Simulation summary

With HSE06 on r2SCAN geometries, we obtain for an O atom (bonded to 1 In, 1 Ga and 1 Zn; 3.21 Å from the defect) at interstitial H (charge -1; as H on metal; nearest metals In at 1.9 Å, In at 2.0 Å, Ga at 3.2 Å, Ga at 3.3 Å and Ga at 3.4 Å) in amorphous InGaZnO4 (remark: such values missed their lab check; a learned potential made the glass; usually not the lowest form at this charge; includes a lasting rearrangement of the glass) a ¹⁷O quadrupole coupling constant (C_Q) of 5.43 MHz.
With r2SCAN with semicore states, we obtain for an O atom (bonded to 4 In at 2.13 to 2.29 Å) in a-InGaZnO (In:Ga:Zn = 2:1:1) (defect-free, quenched sample 3) (remark: such values missed their lab check; a learned potential made the glass) a ¹⁷O quadrupole coupling constant (C_Q) of -2.02 MHz.
Calculations on an O atom (bonded to 2 Ga and 1 Zn; 2.60 Å from the defect) at an O vacancy holding one H (charge +1; as H on metal; the missing O was bonded to 3 Ga; nearest metals Ga at 2.0 Å, Ga at 2.4 Å, Ga at 2.5 Å, Ga at 3.1 Å and Zn at 3.5 Å) in amorphous Ga-Zn oxide (Ga:Zn = 5:1) with HSE06 on r2SCAN geometries (remark: such values missed their lab check; a learned potential made the glass) yield a ¹⁷O quadrupole coupling constant (C_Q) of 2.51 MHz.
With LAK on r2SCAN geometries, we obtain for an O atom (bonded to 2 Ga and 1 Zn; 2.82 Å from the defect) at interstitial H (charge +1; as a hydroxyl; nearest metals Ga at 2.3 Å, Zn at 2.5 Å, Ga at 2.5 Å, Ga at 2.5 Å and Zn at 2.8 Å) in a-InGaZnO (In:Ga:Zn = 1:4:1) (remark: such values missed their lab check; a learned potential made the glass) a ¹⁷O quadrupole coupling constant (C_Q) of 4.31 MHz.
With HSE06 on r2SCAN geometries, we obtain for an O atom (of a hydroxyl; neighbours Zn at 2.00 Å (which has 4 O), In at 2.18 Å (6 O), In at 2.26 Å (6 O); H at 1.011 Å; 1.01 Å from the defect) at interstitial H (charge +1; as a hydroxyl; nearest metals Zn at 2.3 Å, In at 2.6 Å, In at 2.7 Å, In at 2.8 Å and In at 2.8 Å) in amorphous In-Zn-O with In:Zn = 2:1 (remark: such values missed their lab check; a learned potential made the glass) a ¹⁷O quadrupole coupling constant (C_Q) of -3.54 MHz and an asymmetry η_Q of the quadrupole coupling tensor of 0.66.
With HSE06 on r2SCAN geometries, we obtain for an O atom (bonded to 4 In; 2.61 Å from the defect) at interstitial H (charge -1; as H on metal; nearest metals Zn at 1.8 Å, In at 1.9 Å, Zn at 3.0 Å, Zn at 3.1 Å and In at 3.2 Å) in a-InGaZnO (In:Ga:Zn = 4:2:3) (remark: such values missed their lab check; a learned potential made the glass; usually not the lowest form at this charge) a ¹⁷O quadrupole coupling constant (C_Q) of 3.21 MHz.
Calculations on an O atom (bonded to 2 Ga and 1 Zn; 2.28 Å from the defect) at interstitial H (charge -1; as a hydroxyl; nearest metals Zn at 2.5 Å, In at 2.6 Å, Zn at 2.6 Å, Zn at 2.9 Å and Zn at 3.0 Å) in amorphous In-Ga-Zn oxide (In:Ga:Zn = 1:1:2) with HSE06 on r2SCAN geometries (remark: such values missed their lab check; a learned potential made the glass; it may ionize in a larger cell; metals trap two of the electrons, and in HSE06 such forms are almost never as stable as charge +1; includes a lasting rearrangement of the glass) yield a ¹⁷O quadrupole coupling constant (C_Q) of 4.95 MHz.
With r2SCAN meta-GGA, we obtain for an O atom (bonded to 1 In, 1 Ga and 2 Zn; 2.68 Å from the defect) at an O vacancy (charge +2; the missing O was bonded to 1 In, 1 Ga and 1 Zn; nearest metals Zn at 2.1 Å, Ga at 2.7 Å, In at 2.9 Å, Zn at 3.4 Å and Ga at 3.5 Å) in a-InGaZnO (In:Ga:Zn = 1:2:1) (remark: such values missed their lab check; a learned potential made the glass; includes a lasting rearrangement of the glass; the sign means little, as η is near 1) a ¹⁷O quadrupole coupling constant (C_Q) of -2.40 MHz and an asymmetry η_Q of the quadrupole coupling tensor of 0.90.
With HSE06 on r2SCAN geometries, we obtain for an O atom (bonded to 1 Ga and 2 Zn; 3.67 Å from the defect) at an O vacancy (charge +2; the missing O was bonded to 1 Ga and 3 Zn; nearest metals Zn at 2.3 Å, Zn at 2.4 Å, Ga at 2.7 Å, Zn at 2.7 Å and Zn at 3.2 Å) in amorphous Ga-Zn oxide (Ga:Zn = 1:5) (remark: such values missed their lab check; a learned potential made the glass) a ¹⁷O quadrupole coupling constant (C_Q) of -5.24 MHz.
With LAK on r2SCAN geometries, we obtain for an O atom (bonded to 2 In, 1 Ga and 1 Zn at 1.94 to 2.34 Å) in a-InGaZnO (In:Ga:Zn = 2:2:1) (defect-free, quenched sample 1) (remark: such values missed their lab check; a learned potential made the glass; the sign means little, as η is near 1) a ¹⁷O quadrupole coupling constant (C_Q) of -3.39 MHz.
With HSE06 on r2SCAN geometries, we obtain for an O atom (bonded to 3 Ga; 3.50 Å from the defect) at interstitial H (charge -1; as a hydroxyl; nearest metals Ga at 2.4 Å, Ga at 2.4 Å, Ga at 2.8 Å, Ga at 3.0 Å and Ga at 3.3 Å) in amorphous Ga2O3 (remark: such values missed their lab check; a learned potential made the glass; metals trap two of the electrons, and in HSE06 such forms are almost never as stable as charge +1; includes a lasting rearrangement of the glass) a ¹⁷O quadrupole coupling constant (C_Q) of 5.83 MHz.
With LAK on r2SCAN geometries, we obtain for an O atom (bonded to 2 In, 1 Ga and 1 Zn; 3.91 Å from the defect) at interstitial H (charge +1; as a hydroxyl; nearest metals In at 2.6 Å, In at 2.6 Å, In at 2.7 Å, Ga at 2.8 Å and Ga at 2.9 Å) in a-InGaZnO (In:Ga:Zn = 3:1:2) (remark: such values missed their lab check; a learned potential made the glass) a ¹⁷O quadrupole coupling constant (C_Q) of 2.10 MHz.